Calculated properties

r²SCAN+rVV10 gives a surface Ru atom (bonded to 6 Al and 4 Ru, and to S of the adsorbate; 0.2 Å above the adsorbate-free surface's top heavy atom; one of 2 alike) beside reacted SF4 (split into FS (on Ru), F (on Al) and 2 × F (on Al and Ru)) on clean RuAl(110) (adsorption density 1.00 nm⁻²) (remark: other products may be lower) a shortest Ru–Al bond length of 2.47 Å, a largest bonded Ru–Al distance of 2.81 Å, a shortest Ru–Ru bond length of 2.76 Å, a longest Ru-Ru bond distance of 3.09 Å and a Ru(surface)-S(adsorbate) bond distance of 2.27 Å.